{"formula": "ZnNi6V", "sg": "No. 123", "xc": "DFT (r2SCAN)", "mean V Bader volume [Å³]": 8.9, "mean Ni Bader volume [Å³]": 11.3, "mean Zn Bader volume [Å³]": 10.5}
{"formula": "silicon(IV) oxide (SiO2)", "sg": "No. 14", "xc": "r2SCAN + spin-orbit coupling", "valence-band spin-splitting energy [meV]": 0.00, "valence-band spin-splitting coefficient α [eV Å]": 0.00, "spin splitting of the conduction band [meV]": 0.00, "spin-splitting parameter α of the conduction band [eV Å]": 0.00}
{"formula": "Fe16SiC4", "sg": "No. 12", "xc": "DFT (r2SCAN)", "V/N [A^3/atom]": 10}
{"formula": "AgIr2Sc3", "sg": "No. 123", "xc": "DFT (r2SCAN)", "unscreened intraband plasma energy [eV]": 4.00, "minimum unscreened ħω_p over polarizations [eV]": 3.67, "energy of the lowest plasmon mode [eV]": 11.62, "plasmonic quality factor −ε1/ε2 at 633 nm": 0.49, "solar absorptance of an opaque sample [%]": 42, "visible light transmittance of a 10 nm film [%]": 41}
{"formula": "Ti8C4ON3", "sg": "No. 166", "xc": "DFT (r2SCAN)", "reflectance at 450 nm [%]": 33, "reflectance at 550 nm [%]": 29, "reflectance at 633 nm [%]": 32, "reflectance at 650 nm [%]": 35}
{"formula": "Ga4Ni2Zr3", "sg": "No. 12", "xc": "DFT (r2SCAN)", "Vzz(Ni) [×10²¹ V/m²]": -2.92, "quadrupole asymmetry parameter for nickel": 0.77, "unsigned quadrupole coupling constant (QCC) of Ni [MHz]": 11.4, "position of the highest-frequency peak in the nickel NQR spectrum [MHz]": 6.25}
{"formula": "Ba4CaMn2MoO12", "sg": "R3m", "xc": "r2SCAN+U shifted to the HSE06 gap", "ordinary refractive index at 589 nm": 2.18, "nc(589 nm)": 2.26}
{"formula": "AuZr6C4", "sg": "No. 63", "xc": "DFT (r2SCAN)", "free-carrier plasma frequency [eV]": 2.64, "root-mean-square Fermi velocity [×10⁵ m/s]": 3.30, "ρ0λ product [×10⁻¹⁶ Ω m²]": 25.3, "minimum unscreened plasma frequency [eV]": 1.59, "highest plasma frequency ωp in any direction [eV]": 3.31, "resistivity–mean free path product along the best axis [×10⁻¹⁶ Ω m²]": 16.7}
{"formula": "In5Co6Mn", "sg": "No. 65", "xc": "DFT (r2SCAN)", "Vzz(Mn) [×10²¹ V/m²]": 0.14, "quadrupole asymmetry parameter for manganese": 0.64, "unsigned quadrupole coupling constant (QCC) of Mn [MHz]": 1.14, "position of the highest-frequency peak in the manganese NQR spectrum [MHz]": 0.320}
{"formula": "In5Pd2Mg4", "sg": "No. 10", "xc": "DFT (r2SCAN)", "number of 4d electrons per palladium atom in filled states": 9.6, "occupied Pd 4d band centre relative to EF [eV]": -3.26, "number of 5s electrons per indium atom in filled states": 1.3, "occupied In 5s band centre relative to EF [eV]": -5.30, "number of 5p electrons per indium atom in filled states": 2.4, "occupied In 5p band centre relative to EF [eV]": -3.04}
{"formula": "PtAu2Sn3", "sg": "R-3c", "xc": "DFT (r2SCAN)", "ε″ (interband, 0.5 eV)": 55, "ε″ (interband, 0.75 eV)": 48, "ε″ (interband, 1 eV)": 46, "ε″ (interband, 1.25 eV)": 39, "ε″ (interband, 1.5 eV)": 32, "ε″ (interband, 2 eV)": 25}
{"formula": "KFr4Br5", "sg": "No. 87", "xc": "r2SCAN+rVV10 shifted to the HSE06 gap", "static index of refraction (electronic only)": 1.65, "electronic dielectric constant": 2.72, "refractive index at 589 nm": 1.68, "long-wavelength birefringence": 0.001, "birefringence at a wavelength of 589 nm": 0.001, "Abbe number": 37}
{"formula": "Rh2Y3Ge4", "sg": "No. 12", "xc": "DFT (r2SCAN)", "elastic stiffness C44 [GPa]": 44.9, "elastic stiffness C55 [GPa]": 51.2, "elastic stiffness C66 [GPa]": 75.4, "elastic stiffness C15 [GPa]": 9.4, "elastic stiffness C25 [GPa]": 1.4, "elastic stiffness C35 [GPa]": -27.2}
{"formula": "PtNiSb4", "sg": "No. 10", "xc": "DFT (r2SCAN)", "L*": 81, "CIELAB a* (+ red, − green)": 1, "b*": -3, "CIELAB chroma": 3}
{"formula": "InAg2CsCl6", "sg": "No. 146", "xc": "r2SCAN+rVV10", "number of 5p electrons per cesium atom in filled states": 6.0, "Cs 5p-band center vs. VBM (occupied states) [eV]": -7.12, "number of 4d electrons per silver atom in filled states": 9.9, "Ag 4d-band center vs. VBM (occupied states) [eV]": -1.90, "number of 5s electrons per indium atom in filled states": 0.8, "In 5s-band center vs. VBM (occupied states) [eV]": -7.12}
{"formula": "IrFeY2O7", "sg": "No. 74", "xc": "r2SCAN+U", "saturation magnetization [T]": 0.27, "P(EF) [%]": 100}
{"formula": "C4H8Br2O2Zn", "sg": "No. 14", "xc": "r2SCAN+rVV10", "ratio of bulk to shear moduli (K/G)": 2.03, "longitudinal sound velocity [km s⁻¹]": 2.98, "shear wave velocity [km s⁻¹]": 1.62, "average sound speed v_avg [km s⁻¹]": 1.81, "θD [K]": 236, "minimum lattice thermal conductivity κ_min [W m-1 K-1]": 0.67}
{"formula": "InZnMg3", "sg": "No. 12", "xc": "DFT (r2SCAN)", "real part of the dielectric function at 633 nm": -37, "imaginary dielectric function ε2(633 nm)": 21}
{"formula": "Rh4YLa2As3", "sg": "No. 115", "xc": "DFT (r2SCAN)", "unscreened intraband plasma energy [eV]": 1.92, "minimum unscreened ħω_p over polarizations [eV]": 1.43, "energy of the lowest plasmon mode [eV]": 13.75, "solar absorptance of an opaque sample [%]": 51, "visible light transmittance of a 10 nm film [%]": 22, "hyperbolic bandwidth [eV]": 0.00}
{"formula": "Al2CaGeO6", "sg": "No. 148", "xc": "r2SCAN shifted to the HSE06 gap", "static index of refraction (electronic only)": 1.69, "electronic dielectric constant": 2.86, "refractive index at 589 nm": 1.71, "long-wavelength birefringence": 0.008, "birefringence at a wavelength of 589 nm": 0.008, "Abbe number": 66}
{"formula": "Fe2CaCl6", "sg": "No. 12", "xc": "r2SCAN+U+rVV10", "electron effective mass m* [m₀]": 3.80}
{"formula": "AlGa4Pd3Sr2", "sg": "No. 115", "xc": "DFT (r2SCAN)", "real part of the dielectric function at 633 nm": -11, "imaginary dielectric function ε2(633 nm)": 10}
{"formula": "Na2AgSnCl8", "sg": "P-1", "xc": "r2SCAN+rVV10", "Ag–Cl nearest-neighbor distance [angstrom]": 2.39, "Sn–Cl nearest-neighbor distance [angstrom]": 2.43, "Na–Cl nearest-neighbor distance [angstrom]": 2.72}
{"formula": "Be5Zr", "sg": "No. 191", "xc": "DFT (r2SCAN)", "reflectance at 450 nm [%]": 48, "reflectance at 550 nm [%]": 48, "reflectance at 633 nm [%]": 49, "reflectance at 650 nm [%]": 49}
{"formula": "Ti2O9P2", "sg": "No. 2", "xc": "DFT (r2SCAN)", "incompressibility [GPa]": 28}
{"formula": "DyMoB4", "sg": "Pbam", "xc": "DFT (r2SCAN)", "electron effective mass m* [m₀]": 0.53}
{"formula": "HgNaRbCl4", "sg": "No. 11", "xc": "r2SCAN+rVV10", "Vzz(Rb) [×10²¹ V/m²]": -2.79, "quadrupole asymmetry parameter for rubidium": 0.26, "unsigned quadrupole coupling constant (QCC) of Rb [MHz]": 9.00, "position of the highest-frequency peak in the rubidium NQR spectrum [MHz]": 4.55, "Vzz(Na) [×10²¹ V/m²]": 0.90, "quadrupole asymmetry parameter for sodium": 0.37}
{"formula": "β-Sr2GeN2", "xc": "DFT (r2SCAN)", "Ge–N nearest-neighbor distance [angstrom]": 1.85, "Sr–N nearest-neighbor distance [angstrom]": 2.55}
{"formula": "Ga4CuPdY2", "sg": "No. 38", "xc": "DFT (r2SCAN)", "remark": "metallic, and in good metals electrons carry most of the heat", "carrier thermal conductivity at 300 K according to the Wiedemann–Franz law [W m-1 K-1]": 25, "ratio of bulk to shear moduli (K/G)": 1.66, "longitudinal sound velocity [km s⁻¹]": 5.01, "shear wave velocity [km s⁻¹]": 2.89, "average sound speed v_avg [km s⁻¹]": 3.21, "θD [K]": 365, "minimum lattice thermal conductivity κ_min [W m-1 K-1]": 0.88}
{"formula": "C6H15N3O10P2", "sg": "No. 4", "xc": "r2SCAN+rVV10", "mean C Bader volume [Å³]": 8.1, "mean H Bader volume [Å³]": 3.1, "mean P Bader volume [Å³]": 2.9, "mean O Bader volume [Å³]": 17.7, "mean N Bader volume [Å³]": 13.6}
{"formula": "Bi2Pd3Te2", "sg": "No. 12", "xc": "DFT (r2SCAN)", "ρλ along the worst axis [×10⁻¹⁶ Ω m²]": 30.5}
{"formula": "ZnZr6C4", "sg": "No. 63", "xc": "DFT (r2SCAN)", "g(EF) [per eV per atom]": 0.39}